Compound & System & Functional & Remark & ¹⁷O NMR quadrupolar coupling parameter C_Q [MHz] & Quadrupolar asymmetry \\
\hline
low-density amorphous InGaZnO$_4$ (5.53 g/cm³) & O atom (bonded to 3 Ga and 1 Zn; 3.90 Å from the defect) at interstitial H (charge +1; as a hydroxyl; nearest metals Zn at 2.3 Å, Zn at 2.4 Å, In at 2.5 Å, Ga at 2.7 Å and Ga at 3.4 Å) & r2SCAN & such values missed their lab check; a learned potential made the glass & 2.74 & 0.40 \\